DFT results

VHfCN in R3m | rev-vdW-DF2 (remark: doubtful: it includes the strain energy of another functional's geometry) | heat of formation -1.24 eV per atom
Mg3RuPd2Pb3 in #189 | TM (remark: doubtful: it includes the strain energy of another functional's geometry) | heat of formation -0.17 eV per atom
CuGeSiP3 in Cm | OFR2 (remark: doubtful: it includes the strain energy of another functional's geometry) | heat of formation -0.12 eV per atom
MnAg2Sn in #225 | MS2 (remark: doubtful: it includes the strain energy of another functional's geometry) | heat of formation 0.07 eV per atom